Compound	Symmetry	Method	Result	expt.
rhombohedral Mn4RbS8	R-3m	r²SCAN	crystal density 2.83 g cm⁻³; decomposition energy ΔE_d (compound minus competing phases) -21 meV atom⁻¹; cohesive energy per atom 3.80 eV per atom; total density of states (TDOS) at E_F 0.27 per eV per atom	-
Mn4FeGe	Cm	r²SCAN	crystal density 7.24 g cm⁻³; decomposition energy ΔE_d (compound minus competing phases) 86 meV atom⁻¹; cohesive energy per atom 3.60 eV per atom; total density of states (TDOS) at E_F 0.55 per eV per atom	-
orthorhombic AlBiO3	Pcca	r²SCAN	crystal density 7.07 g cm⁻³; cohesive energy per atom 5.15 eV per atom	AlBiO3 (perovskite, R3c): density = 8.201 g/cm³ (from unit-cell volume)
Hf(CN2)2	Pbcn	r²SCAN+rVV10	crystal density 4.08 g cm⁻³; decomposition energy ΔE_d (compound minus competing phases) 47 meV atom⁻¹; cohesive energy per atom 6.54 eV per atom	-
orthorhombic FeGe	Pnma	r²SCAN	crystal density 7.72 g cm⁻³; decomposition energy ΔE_d (compound minus competing phases) 113 meV atom⁻¹; cohesive energy per atom 4.21 eV per atom; total density of states (TDOS) at E_F 0.33 per eV per atom	-
scheelite-type ScVO4	I41/a	r²SCAN	crystal density 4.25 g cm⁻³; decomposition energy ΔE_d (compound minus competing phases) 24 meV atom⁻¹; cohesive energy per atom 6.46 eV per atom	ScVO4 (I41/amd): density = 3600 kg/m³
LiCu3S3	R-3	r²SCAN	crystal density 4.27 g cm⁻³; decomposition energy ΔE_d (compound minus competing phases) 39 meV atom⁻¹; cohesive energy per atom 3.67 eV per atom; total density of states (TDOS) at E_F 0.79 per eV per atom	-
orthorhombic ScAsTe	Pnma	r²SCAN	crystal density 6.09 g cm⁻³; decomposition energy ΔE_d (compound minus competing phases) 53 meV atom⁻¹; cohesive energy per atom 4.16 eV per atom	-